Hf3Pd4P4 (Pm) by HSE06 => calculated band gap with spin-orbit coupling 0.00 eV
Bi1 In2 P1 (I-42d, #122) by HSE06 => calculated band gap with spin-orbit coupling 0.06 eV
S2 Te3 Y6 Zn1 (C2/m, #12) by HSE06 => calculated band gap with spin-orbit coupling 0.00 eV
Ag1 Au1 La1 Pd1 (R3m, #160) by r2SCAN => calculated band gap with spin-orbit coupling 0.00 eV
Rh5Pt6Cu (Immm) by r2SCAN => calculated band gap with spin-orbit coupling 0.00 eV
Ba3SrY2Sb2O12 (R3) by HSE06 => calculated band gap with spin-orbit coupling 5.72 eV
Ir1 La4 Se3 (Cmmm, #65) by r²SCAN+rVV10 => calculated band gap with spin-orbit coupling 0.00 eV
Cd1 Cu4 S8 Sn2 Zn1 (P-42m, #111) by HSE06 => calculated band gap with spin-orbit coupling 1.13 eV
Pd8CuTe2 (Immm) by r2SCAN => calculated band gap with spin-orbit coupling 0.00 eV
Sn2 Y1 (Cmcm, #63) by r2SCAN => calculated band gap with spin-orbit coupling 0.00 eV
As2 Ca1 Pt2 Zr1 (P63/mmc, #194) by HSE06 => calculated band gap with spin-orbit coupling 0.00 eV
Ca3 Ga2 Pt7 (R-3m, #166) by r2SCAN => calculated band gap with spin-orbit coupling 0.00 eV